Computed values

formula, system, method, remark, ¹⁷O quadrupole coupling constant (C_Q) [MHz], quadrupole asymmetry parameter η
InGaZnO4 (amorphous), "O atom (bonded to 1 In, 1 Ga and 1 Zn at 1.83 to 2.12 Å), quenched, defect-free, sample ID 7", r2SCAN meta-GGA, such values missed their lab check; a learned potential made the glass, 5.18, 0.30